DFT results

According to HSE06, Pt₂Cu in I4/mmm has a mean density of states in a window of roughly ±0.2 eV centred on EF of 0.738 states/eV per atom and a mean carrier speed at the Fermi energy of 5.280 10⁵ m/s.

According to PBEsol, the (101) surface of Nb4CrSi3 in I4/mcm (10.9 Å film) has a mean density of states in a window of roughly ±0.2 eV centred on EF of 0.696 states/eV per atom.

At the r²SCAN level, the (110) surface of Sr4Cu2Al3 in C2/m (15.5 Å film) shows a mean density of states in a window of roughly ±0.2 eV centred on EF of 0.659 states/eV per atom.

At the PBEsol level, the (110) facet of Y₂ZnAl in Fm3̄m (10.0 Å film) shows a mean density of states in a window of roughly ±0.2 eV centred on EF of 0.904 states/eV per atom.

According to PBEsol, the (101) facet of MnCo₄Al₅ in P4/mmm (11.1 Å film) has a mean density of states in a window of roughly ±0.2 eV centred on EF of 0.658 states/eV per atom, a spin polarisation near the Fermi level of -23.79 % and a largest atomic spin magnetic moment of 2.804 μ_B.

According to rMS-RPBEl, the (112̄0) facet of SrMgAu₂Zn₂ in P3̄m1 (9.0 Å film) has a mean density of states in a window of roughly ±0.2 eV centred on EF of 0.452 states/eV per atom.

At the BEEF-vdW level, the (110) facet of Au₃Cu₂ in I4/mmm (6.0 Å film) shows a mean density of states in a window of roughly ±0.2 eV centred on EF of 0.324 states/eV per atom.

According to HSE06, CoNi₂Al₂ in I4/mmm (remark: doubtful) has a mean density of states in a window of roughly ±0.2 eV centred on EF of 0.238 states/eV per atom.

According to HISS, the (10-10) surface of ScZrN2 in R-3m (9.2 Å film) has a mean density of states in a window of roughly ±0.2 eV centred on EF of 0.192 states/eV per atom.

At the HSE06 level, the (110) facet of Ta₈Nb in I4/mmm (7.0 Å film) shows a mean density of states in a window of roughly ±0.2 eV centred on EF of 1.042 states/eV per atom.

According to LDA, V4MoIr5 in P4/mmm has a mean density of states in a window of roughly ±0.2 eV centred on EF of 0.983 states/eV per atom.

According to r²SCAN, the (001) facet of Sr₂PtI in P2₁/m (9.0 Å film) has a mean density of states in a window of roughly ±0.2 eV centred on EF of 0.407 states/eV per atom.

According to r²SCAN, CaIr₂SiGe in P4/nmm has a mean density of states in a window of roughly ±0.2 eV centred on EF of 0.450 states/eV per atom.

According to HSE06, a slab model of the (100) surface of rhodium monoarsenide (about 11 Å thick, with Sb for the outermost As) has a mean density of states in a window of roughly ±0.2 eV centred on EF of 0.293 states/eV per atom.

At the HSE06 level, the (110) facet of Pt₄AuCu in P4/mmm (7.8 Å film) shows a mean density of states in a window of roughly ±0.2 eV centred on EF of 0.587 states/eV per atom.

According to PBEsol, the (112̄0) facet of Ba₆Sr₈Ni in R3̄ (11.3 Å film) has a mean density of states in a window of roughly ±0.2 eV centred on EF of 1.346 states/eV per atom.